Calculated properties

With mBEEF, we obtain for trigonal TiNb5Al2C4 [P3m1] (remark: doubtful: it includes the strain energy of another functional's geometry) an E_form of -0.66 eV per atom.

With HSE, we obtain for monoclinic In4N3Sb [Pm] an E_form of 0.30 eV per atom.

With PET-OMAD-S (machine-learned potential), we obtain for rhombohedral Ag3SbSe3 [R3c] (remark: doubtful: it relaxed to a cell whose proportions differ from the given one's by over 8%) an E_form of -0.08 eV per atom.

Calculations on orthorhombic calcium metaborate (CaB2O4) [Cccm] with GGA-PBEsol yield an E_form of -2.71 eV per atom. Measurements on CaB2O4 (Pbcn) find a formation enthalpy of -2030.9 kJ/mol (single crystal, 298 K).

With GAM, we obtain for cubic LiRh2Sn [Fm-3m] an E_form of -0.51 eV per atom.

With HSE, we obtain for tetragonal YSc2Al2N5 [I4/mmm] an E_form of -1.46 eV per atom.

Calculations on AuVO3 [R-3] with HSE yield an E_form of -1.37 eV per atom.

Calculations on tetragonal Zn2SnSe4 [P-42m] with GGA-PBEsol yield an E_form of -0.50 eV per atom.

With r²SCAN, we obtain for rhombohedral In2GaAlAs4 [R3m] an E_form of -0.44 eV per atom.

With r²SCAN, we obtain for orthorhombic Mn4PtNi [Cmmm] (remark: doubtful: it relaxed to a cell whose proportions differ from the given one's by over 8%) an E_form of -0.21 eV per atom.

With HSE, we obtain for rhombohedral Hf2ZrN2 [R-3m] an E_form of -1.54 eV per atom.

Calculations on Na2TlGaSe6 [Cm] with GGA-PBEsol yield an E_form of -0.40 eV per atom.